DFT results

When an O atom (bonded to 2 Ga and 1 Zn; 2.85 Å from the defect) at an O vacancy holding two H (charge +2; as one H on metal and a hydroxyl; the missing O was bonded to 1 In and 2 Ga; nearest metals Ga at 1.9 Å, In at 1.9 Å, Ga at 3.1 Å, Ga at 3.2 Å and Ga at 3.6 Å) in amorphous 2:3:1 indium-gallium-zinc oxide is calculated with HSE06 on r2SCAN geometries (remark: such values missed their lab check; a learned potential made the glass; includes a lasting rearrangement of the glass), the C_Q(¹⁷O) is 5.35 MHz.
We ran LAK on r2SCAN geometries on an O atom (bonded to 2 In and 2 Ga at 1.93 to 2.21 Å) in amorphous In-Ga mixed oxide with a molar In-to-Ga ratio of 1:5 (defect-free, melt-quenched sample 5) (remark: such values missed their lab check; a learned potential made the glass; the sign means little, as η is near 1) and found that its C_Q(¹⁷O) is 1.72 MHz.
When an O atom (bonded to 4 In; 3.01 Å from the defect) (the lower in coupling of 2 such) at an O vacancy holding one H (charge +1; as H on metal; the missing O was bonded to 4 In; nearest metals In at 2.3 Å, In at 2.4 Å, In at 2.5 Å, In at 2.5 Å and In at 3.0 Å) in In<sub>2</sub>O<sub>3</sub> (amorphous) is calculated with LAK on r2SCAN geometries (remark: such values missed their lab check; a learned potential made the glass; the sign means little, as η is near 1), the C_Q(¹⁷O) is 0.49 MHz.
We ran r2SCAN with semicore states on an O atom (bonded to 3 In and 1 Ga at 1.89 to 2.24 Å) in amorphous In-Ga oxide (In:Ga = 3:1) (defect-free, quenched sample 8) (remark: such values missed their lab check; a learned potential made the glass) and found that its C_Q(¹⁷O) is 1.75 MHz.
When an O atom (bonded to 2 In, 1 Ga and 1 Zn at 1.92 to 2.20 Å) in amorphous In-Ga-Zn oxide (In:Ga:Zn = 5:1:3) (defect-free, quenched sample 6) is calculated with r2SCAN with semicore states (remark: such values missed their lab check; a learned potential made the glass), the C_Q(¹⁷O) is -1.73 MHz.
When an O atom (bonded to 4 Ga; to 3 Ga without the defect; 3.72 Å from the defect) at an O vacancy (charge +2; the missing O was bonded to 3 Ga; nearest metals Ga at 2.3 Å, Ga at 2.3 Å, Ga at 2.9 Å, Ga at 3.0 Å and Zn at 3.3 Å) in amorphous Ga-Zn mixed oxide with a molar Ga-to-Zn ratio of 5:1 is calculated with r²SCAN (remark: such values missed their lab check; a learned potential made the glass; includes a lasting rearrangement of the glass), the C_Q(¹⁷O) is -2.84 MHz and the η<sub>Q</sub> is 0.54.
When an O atom (bonded to 4 In at 2.07 to 2.47 Å) in amorphous In-Ga-Zn oxide (In:Ga:Zn = 1:1:2) (defect-free, quenched sample 7) is calculated with r2SCAN with semicore states (remark: such values missed their lab check; a learned potential made the glass), the C_Q(¹⁷O) is -4.03 MHz.
We ran HSE06 on r2SCAN geometries on an O atom (bonded to 1 In, 1 Ga and 1 Zn; 2.83 Å from the defect) (the higher in coupling of 2 such) at an O vacancy holding two H (charge 0; as two H on metals; the missing O was bonded to 3 In and 1 Ga; nearest metals Ga at 1.9 Å, In at 2.3 Å, In at 2.4 Å, In at 2.8 Å and Zn at 3.3 Å) in a-InGaZnO<sub>4</sub> at a low density of 5.53 g/cm³ (remark: such values missed their lab check; a learned potential made the glass; includes a lasting rearrangement of the glass; the sign means little, as η is near 1) and found that its C_Q(¹⁷O) is 4.22 MHz.
We ran r²SCAN on an O atom (bonded to 2 Ga and 1 Zn; 3.84 Å from the defect) at interstitial H (charge -1; as a hydroxyl; nearest metals Zn at 2.5 Å, Zn at 2.5 Å, Zn at 3.3 Å, Zn at 3.4 Å and Zn at 3.6 Å) in amorphous Ga-Zn mixed oxide with a molar Ga-to-Zn ratio of 1:5 (remark: such values missed their lab check; a learned potential made the glass; it may ionize in a larger cell; metals trap two of the electrons, and in HSE06 such forms are almost never as stable as charge +1) and found that its C_Q(¹⁷O) is 4.57 MHz and its η<sub>Q</sub> is 0.49.
When an O atom (bonded to 2 In and 2 Zn; 3.66 Å from the defect) at an O vacancy (charge 0; the missing O was bonded to 2 In and 1 Zn; nearest metals In at 1.6 Å, Zn at 1.6 Å, In at 2.1 Å, Zn at 2.9 Å and Zn at 3.2 Å) in amorphous In-Zn mixed oxide with a molar In-to-Zn ratio of 1:2 is calculated with HSE06 on r2SCAN geometries (remark: such values missed their lab check; a learned potential made the glass), the C_Q(¹⁷O) is 4.14 MHz.
We ran HSE06 on r2SCAN geometries on an O atom (bonded to 2 In, 1 Ga and 1 Zn; 3.33 Å from the defect) at an O vacancy with one H 3.4 Å away (charge -1; as H on metal; the missing O was bonded to 3 In and 1 Zn; the metals nearest to the vacant site are Ga at 1.6 Å, In at 1.7 Å, In at 2.4 Å, Zn at 3.0 Å and In at 3.6 Å) in amorphous 2:1:1 indium-gallium-zinc oxide (remark: such values missed their lab check; a learned potential made the glass; metals trap two of the electrons, and in HSE06 such forms are almost never as stable as charge +1) and found that its C_Q(¹⁷O) is -1.29 MHz.
When an O atom (neighbours Ga at 1.83 Å (which has 4 O), Ga at 1.85 Å (5 O), Zn at 1.97 Å (4 O), Ga at 2.31 Å (4 O); 3.03 Å from the defect) at an O vacancy (charge 0; the missing O was bonded to 1 In and 2 Ga; nearest metals Ga at 1.5 Å, Ga at 1.6 Å, In at 2.3 Å, Zn at 2.9 Å and Zn at 2.9 Å) in amorphous 1:2:1 indium-gallium-zinc oxide is calculated with LAK on r2SCAN geometries (remark: such values missed their lab check; a learned potential made the glass), the C_Q(¹⁷O) is -2.63 MHz and the η<sub>Q</sub> is 0.39.
When an O atom (bonded to 4 In; 3.27 Å from the defect) at an O vacancy with one H 3.3 Å away (charge -1; as H on metal; the missing O was bonded to 3 In and 1 Zn; the metals nearest to the vacant site are In at 1.8 Å, In at 1.9 Å, In at 2.0 Å, In at 3.4 Å and In at 3.5 Å) in amorphous In-Zn mixed oxide with a molar In-to-Zn ratio of 2:1 is calculated with HSE06 on r2SCAN geometries (remark: such values missed their lab check; a learned potential made the glass; metals trap two of the electrons, and in HSE06 such forms are almost never as stable as charge +1), the C_Q(¹⁷O) is 3.29 MHz.
When an O atom (bonded to 1 In and 2 Ga at 1.89 to 2.11 Å) (the lower in coupling of 2 such) in amorphous In-Ga mixed oxide with a molar In-to-Ga ratio of 1:2 (defect-free, melt-quenched sample 5) is calculated with LAK on r2SCAN geometries (remark: such values missed their lab check; a learned potential made the glass), the C_Q(¹⁷O) is 3.34 MHz.
When an O atom (bonded to 1 In and 3 Zn; 3.29 Å from the defect) at an O vacancy (charge 0; the missing O was bonded to 1 In and 3 Zn; nearest metals Zn at 1.7 Å, Zn at 1.7 Å, Zn at 1.7 Å, In at 2.5 Å and In at 3.4 Å) in amorphous In-Zn oxide (In:Zn = 1:5) is calculated with LAK on r2SCAN geometries (remark: such values missed their lab check; a learned potential made the glass), the C_Q(¹⁷O) is 2.34 MHz.
We ran LAK on r2SCAN geometries on an O atom (neighbours In at 2.06 Å (which has 5 O), In at 2.07 Å (5 O), In at 2.08 Å (6 O); 2.41 Å from the defect) at an O vacancy (charge +2; the missing O was bonded to 4 In; nearest metals In at 2.4 Å, In at 2.4 Å, In at 2.6 Å, In at 2.7 Å and Ga at 3.3 Å) in amorphous 3:2:1 indium-gallium-zinc oxide (remark: such values missed their lab check; a learned potential made the glass; includes a lasting rearrangement of the glass) and found that its C_Q(¹⁷O) is 3.97 MHz and its η<sub>Q</sub> is 0.46.
We ran HSE06 on r2SCAN geometries on an O atom (bonded to 4 Zn; 2.98 Å from the defect) at an O vacancy holding one H (charge +1; as H on metal; the missing O was bonded to 1 Ga and 3 Zn; nearest metals Ga at 1.9 Å, Zn at 2.1 Å, Zn at 2.7 Å, Ga at 2.8 Å and Zn at 3.1 Å) in amorphous Ga-Zn mixed oxide with a molar Ga-to-Zn ratio of 1:1 (remark: such values missed their lab check; a learned potential made the glass) and found that its C_Q(¹⁷O) is 2.57 MHz.
We ran r2SCAN with semicore states on an O atom (bonded to 2 In and 1 Ga at 1.92 to 2.14 Å) in amorphous In-Ga mixed oxide with a molar In-to-Ga ratio of 2:1 (defect-free, melt-quenched sample 3) (remark: such values missed their lab check; a learned potential made the glass) and found that its C_Q(¹⁷O) is 3.54 MHz.
We ran r²SCAN on an O atom (neighbours Ga at 1.87 Å (which has 4 O), Ga at 1.87 Å (4 O), Ga at 1.88 Å (5 O); 3.82 Å from the defect) at an O vacancy holding one H (charge +1; as H on metal; the missing O was bonded to 1 In and 2 Ga; nearest metals Ga at 2.0 Å, In at 2.1 Å, Ga at 2.2 Å, Ga at 3.1 Å and In at 3.6 Å) in amorphous 1:4:1 indium-gallium-zinc oxide (remark: such values missed their lab check; a learned potential made the glass) and found that its C_Q(¹⁷O) is 6.15 MHz and its η<sub>Q</sub> is 0.23.
When an O atom (bonded to 3 In at 2.09 to 2.10 Å) in amorphous In-Zn mixed oxide with a molar In-to-Zn ratio of 5:1 (defect-free, melt-quenched sample 3) is calculated with r2SCAN with semicore states (remark: such values missed their lab check; a learned potential made the glass), the C_Q(¹⁷O) is 5.07 MHz.
When an O atom (bonded to 1 In and 3 Zn at 1.95 to 2.39 Å) in amorphous In-Ga-Zn oxide (In:Ga:Zn = 2:1:3) (defect-free, quenched sample 3) is calculated with LAK on r2SCAN geometries (remark: such values missed their lab check; a learned potential made the glass), the C_Q(¹⁷O) is -2.14 MHz.
When an O atom (neighbours Ga at 1.86 Å (which has 4 O), Ga at 1.88 Å (4 O), Zn at 1.95 Å (4 O); 2.94 Å from the defect) at an O vacancy (charge +2; the missing O was bonded to 2 Ga and 1 Zn; nearest metals Ga at 2.3 Å, Ga at 2.5 Å, Ga at 2.6 Å, Zn at 3.1 Å and Ga at 3.4 Å) in amorphous Ga-Zn mixed oxide with a molar Ga-to-Zn ratio of 2:1 is calculated with r²SCAN (remark: such values missed their lab check; a learned potential made the glass), the C_Q(¹⁷O) is 5.47 MHz and the η<sub>Q</sub> is 0.38.
We ran r²SCAN on an O atom (bonded to 2 In and 1 Ga; 1.72 Å from the defect) at interstitial H (charge -1; as a hydroxyl; nearest metals Ga at 2.4 Å, In at 2.6 Å, In at 2.7 Å, In at 2.7 Å and In at 3.2 Å) in amorphous 10:1:1 indium-gallium-zinc oxide (remark: such values missed their lab check; a learned potential made the glass; metals trap two of the electrons, and in HSE06 such forms are almost never as stable as charge +1; includes a lasting rearrangement of the glass) and found that its C_Q(¹⁷O) is 4.34 MHz and its η<sub>Q</sub> is 0.37.
When an O atom (bonded to 2 In and 2 Zn; 2.84 Å from the defect) at an O vacancy (charge 0; the missing O was bonded to 3 In and 1 Zn; nearest metals In at 2.0 Å, Zn at 2.4 Å, In at 2.5 Å, In at 2.5 Å and In at 3.0 Å) in amorphous 1:3:6 indium-gallium-zinc oxide is calculated with LAK on r2SCAN geometries (remark: such values missed their lab check; a learned potential made the glass; it may ionize in a larger cell), the C_Q(¹⁷O) is 3.39 MHz.
We ran r²SCAN on an O atom (bonded to 1 In and 3 Zn; to 1 In and 2 Zn without the defect; 3.13 Å from the defect) at an O vacancy with one H 3.7 Å away (charge -1; as H on metal; the missing O was bonded to 4 Zn; the metals nearest to the vacant site are Zn at 1.3 Å, Zn at 1.7 Å, Zn at 1.7 Å, Zn at 2.8 Å and In at 3.3 Å) in amorphous In-Zn mixed oxide with a molar In-to-Zn ratio of 1:3 (remark: such values missed their lab check; a learned potential made the glass; it may ionize in a larger cell; metals trap two of the electrons, and in HSE06 such forms are almost never as stable as charge +1; includes a lasting rearrangement of the glass) and found that its C_Q(¹⁷O) is 2.17 MHz and its η<sub>Q</sub> is 0.67.
When an O atom (bonded to 1 In and 3 Zn at 1.96 to 2.25 Å) in amorphous In-Ga-Zn oxide (In:Ga:Zn = 5:1:6) (defect-free, quenched sample 5) is calculated with r2SCAN with semicore states (remark: such values missed their lab check; a learned potential made the glass), the C_Q(¹⁷O) is -2.79 MHz.
When an O atom (bonded to 1 Ga and 2 Zn; 2.79 Å from the defect) at an O vacancy holding one H (charge +1; as H on metal; the missing O was bonded to 1 Ga and 2 Zn; nearest metals Ga at 1.8 Å, Zn at 1.9 Å, Zn at 2.6 Å, Zn at 3.4 Å and Ga at 3.4 Å) in amorphous Ga-Zn mixed oxide with a molar Ga-to-Zn ratio of 1:2 is calculated with LAK on r2SCAN geometries (remark: such values missed their lab check; a learned potential made the glass; the sign means little, as η is near 1), the C_Q(¹⁷O) is -2.44 MHz.
When an O atom (bonded to 2 In and 2 Zn; 3.15 Å from the defect) at an O vacancy (charge +2; the missing O was bonded to 3 In and 1 Zn; nearest metals In at 2.2 Å, In at 2.4 Å, Zn at 2.7 Å, In at 2.7 Å and Zn at 2.9 Å) in amorphous 3:1:1 indium-gallium-zinc oxide is calculated with r²SCAN (remark: such values missed their lab check; a learned potential made the glass), the C_Q(¹⁷O) is -2.22 MHz and the η<sub>Q</sub> is 0.53.